DFT results

Substitutional Ti on the Al site in Al7BN8 in Cm (ordered alloy, Wyckoff 4b, NN: 4 N, d_avg = 1.90 Å, growth limit of lowest defect formation energy, Δμ(Ti) = -1.89 eV, Δμ(Al) = -1.25 eV vs. elements) was studied in r2SCAN with HSE06 band edges (remark: the host itself is unstable; the chemical potentials are unsure; not checked against measurements), where its charge-state +1 formation energy (E_F at the VB maximum) equals -1.65 eV, its charge-state 0 formation energy (E_F at the VB maximum) equals 1.75 eV, its charge-state -1 formation energy (E_F at the VB maximum) equals 6.16 eV, its charge-state -2 formation energy (E_F at the VB maximum) equals 10.95 eV, its charge-state -3 formation energy (E_F at the VB maximum) equals 16.40 eV and its E_form (E_F at midgap) equals 0.89 eV.

Substitutional Sb on the Si site in alpha-quartz silica (growth conditions chosen to minimise the dopant's formation energy, chemical potentials of -0.57 eV (Sb) and -5.13 eV (Si) referenced to the elements) was studied in r2SCAN with HSE06 band edges (remark: not converged with the cell's size; an unsure finite-size correction; not checked against measurements), where its charge-state -3 formation energy (E_F at the VB maximum) equals 22.92 eV.

Within r2SCAN with HSE06 band edges, interstitial Cl in α-AlF3 in R-3c (in the growth that favours it most, with chemical potentials relative to the elements of -1.2 eV for Cl) (remark: a lower state may be missing; an unsure finite-size correction; the guest may have taken a host atom's site; not checked against measurements) is found to have a charge-state +3 formation energy (E_F at the VB maximum) of 0.28 eV.

Interstitial Pd in cubic Y2O3 in Ia-3 (with the pure elements as reservoirs) was studied in DFT-HSE06 (remark: a lower state may be missing; a hybrid suits this metal reservoir poorly; not checked against measurements), where its charge-state 0 formation energy (E_F at the VB maximum) equals 3.44 eV, its charge-state -2 formation energy (E_F at the VB maximum) equals 13.18 eV and its charge-state -3 formation energy (E_F at the VB maximum) equals 18.80 eV.

Within r2SCAN with HSE06 band edges, substitutional Sn on the C site in 4H-silicon carbide (site 2b, first shell 4 × Si at 1.88 Å on average, in the dopant's best-case growth limit, with Sn at 0 eV and C at -0.59 eV versus their elemental reference phases) (remark: not converged with the cell's size; the defect may not keep this charge in a larger cell; not checked against measurements) is found to have a charge-state -1 formation energy (E_F at the VB maximum) of 11.35 eV and a charge-state -2 formation energy (E_F at the VB maximum) of 15.14 eV.

Substitutional Ru on the Y site in Al3YN4 in Cm (ordered alloy, at the chemical-potential limit that minimizes the defect formation energy, μ_Ru = 0 eV and μ_Y = -2.89 eV referenced to the elements) was studied in r2SCAN with HSE06 band edges (remark: the host itself is unstable; the chemical potentials are unsure; an unsure finite-size correction; not checked against measurements), where its charge-state +3 formation energy (E_F at the VB maximum) equals -2.24 eV and its charge-state -3 formation energy (E_F at the VB maximum) equals 12.47 eV.

Within r2SCAN with HSE06 band edges, substitutional Zr on the Si site in GeSi3 in P-4m2 (ordered alloy, host site 2g (neighbors: 2 × Si, 2 × Ge, ⟨d⟩ = 2.38 Å), growth limit of lowest defect formation energy, μ − μ(element) = -1.99 eV for Zr and 0 eV for Si) (remark: not converged with the cell's size; not checked against measurements) is found to have a charge-state -1 formation energy (E_F at the VB maximum) of 5.05 eV.

Substitutional As on the N site in 2H-aluminum nitride (using elemental reference phases for the atomic chemical potentials) was studied in DFT-HSE06 (remark: an unsure finite-size correction; not checked against measurements), where its charge-state +6 formation energy (E_F at the VB maximum) equals 2.37 eV.

As on Te's site in alpha-GeTe in R3m (in the growth that favours it most, with chemical potentials relative to the elements of -0.07 eV for As and -0.04 eV for Te) was studied in r2SCAN+rVV10 with HSE06 band edges (remark: not checked against measurements), where its charge-state -1 formation energy (E_F at the VB maximum) equals 0.57 eV and its E_form (E_F at midgap) equals 0.21 eV.

Within DFT-HSE06, Fe on Hf's site in HfZrO4 in Cmmm (with the pure elements as reservoirs) (remark: a hybrid suits this metal reservoir poorly; not checked against measurements) is found to have a charge-state -2 formation energy (E_F at the VB maximum) of 12.00 eV.

Within r2SCAN with HSE06 band edges, substitutional Ru on the Ge site in zinc-blende GeSi (growth conditions chosen to minimise the dopant's formation energy, chemical potentials of -1.7 eV (Ru) and 0 eV (Ge) referenced to the elements) (remark: not checked against measurements) is found to have a charge-state 0 formation energy (E_F at the VB maximum) of 2.44 eV, a charge-state -1 formation energy (E_F at the VB maximum) of 3.39 eV, a charge-state -2 formation energy (E_F at the VB maximum) of 4.73 eV and an E_form (E_F at midgap) of 2.44 eV.

Within r2SCAN+rVV10 with HSE06 band edges, a N interstitial defect in zinc-blende indium phosphide in F-43m (best-case growth conditions for incorporation, μ_N = -1.03 eV with the elemental standard state as zero) (remark: a lower state may be missing; not checked against measurements) is found to have a charge-state +1 formation energy (E_F at the VB maximum) of 2.99 eV, a charge-state 0 formation energy (E_F at the VB maximum) of 3.49 eV and an E_form (E_F at midgap) of 3.49 eV.

Within r2SCAN with HSE06 band edges, Pd on Si's site in β-Si3N4 in P63/m (in the growth that favours it most, with chemical potentials relative to the elements of -0.28 eV for Pd and -1.6 eV for Si) (remark: not checked against measurements) is found to have a charge-state +2 formation energy (E_F at the VB maximum) of 6.86 eV, a charge-state +1 formation energy (E_F at the VB maximum) of 6.94 eV, a charge-state 0 formation energy (E_F at the VB maximum) of 7.70 eV, a charge-state -1 formation energy (E_F at the VB maximum) of 9.47 eV, a charge-state -2 formation energy (E_F at the VB maximum) of 12.46 eV and an E_form (E_F at midgap) of 6.59 eV.

O on C's site in C in Fd-3m (in the growth that favours it most, with chemical potentials relative to the elements of -2.1 eV for O and 0.12 eV for C) was studied in r2SCAN with HSE06 band edges (remark: an unsure finite-size correction; not checked against measurements), where its charge-state -2 formation energy (E_F at the VB maximum) equals 16.57 eV.

Within r2SCAN+rVV10 with HSE06 band edges, substitutional S on the Te site in cubic zinc telluride (growth conditions chosen to minimise the dopant's formation energy, chemical potentials of -0.88 eV (S) and 0 eV (Te) referenced to the elements) (remark: the defect may not keep this charge in a larger cell; not checked against measurements) is found to have a charge-state -1 formation energy (E_F at the VB maximum) of 3.24 eV.

Na on Hf's site in monoclinic HfO2 in P21/c (in the growth that favours it most, with chemical potentials relative to the elements of -2.29 eV for Na and -9.21 eV for Hf) was studied in r2SCAN with HSE06 band edges + a polaron self-interaction correction (remark: not checked against measurements), where its charge-state -2 formation energy (E_F at the VB maximum) equals 7.42 eV.